First-principles data

ScMoC2 (P63/mmc), (11-20) surface, 7.8 Å film by DFT-PBEsol → density of electronic states g(E) within roughly 0.2 eV on either side of the Fermi level 0.582 states/eV per atom
ordered In<sub>0.2</sub>Ga<sub>0.6</sub>Al<sub>0.2</sub>P<sub>0.6</sub>As<sub>0.4</sub> (C222) by DFT-r2SCAN → atomic volume 22.3 Å^3/atom